DFT results

According to DFT (PBEsol), Co$_3$Ga$_2$Al$_2$ [R$\bar{3}$m] has a calculated band gap of 0.0 eV.
At the rev-vdW-DF2 level, HfZrPtTe6 [P3m1] shows a calculated band gap of 0.0 eV.
According to BEEF-vdW, TlAuSe [P4/nmm] (remark: doubtful: it relaxed to a cell whose proportions differ from the given one's by over 8%) has a calculated band gap of 0.0 eV.
At the DFT (r2SCAN) level, CrVO4-type InVO$_4$ (+3% equibiaxial strain in (001)) shows a calculated band gap of 3.5 eV.
According to DFT (r2SCAN), Au4Ga3Bi3 [P3m1] has a calculated band gap of 0.0 eV.
According to DSH, SrH2 [P63/mmc] has a calculated band gap of 2.9 eV.
At the DFT (PBEsol) level, ZrMo$_5$ [Cmmm] shows a calculated band gap of 0.0 eV.
According to DFT (PBEsol), Nb$_8$Re [I4/mmm] has a calculated band gap of 0.0 eV.